| compound | symmetry | system | method | result |
|---|---|---|---|---|
| VGe2Sb | R3m | +2.4% (0001) biaxial strain | DFT (PBEsol) | lattice constant a 3.723 Å; lattice constant c 19.76 Å; density 6.679 g/cm³; mean distance to the nearest neighbour 2.593 Å; shortest distance from V to its first shell of neighbours 2.540 Å; longest distance from V to its first shell of neighbours 2.760 Å |
| Mg6CuSn | Amm2 | - | DFT (PBE) | lattice constant a 4.960 Å; lattice constant b 6.173 Å; lattice constant c 11.13 Å; density 3.198 g/cm³; mean distance to the nearest neighbour 2.929 Å; shortest distance from Cu to its first shell of neighbours 2.787 Å |
| VOCl | - | 2D sheet | DFT (PBEsol) | lattice constant a 3.275 Å; lattice constant b 3.832 Å; mean distance to the nearest neighbour 2.079 Å; height between the outermost atoms 4.967 Å; shortest distance from Cl to its first shell of neighbours 2.339 Å; longest distance from Cl to its first shell of neighbours 2.339 Å |
| V6PtPd | P4/mmm | +1% (001) biaxial strain | DFT (PBE) | lattice constant a 4.200 Å; lattice constant c 6.342 Å; density 9.011 g/cm³; mean distance to the nearest neighbour 2.631 Å; shortest distance from Pd to its first shell of neighbours 2.631 Å; longest distance from Pd to its first shell of neighbours 3.171 Å |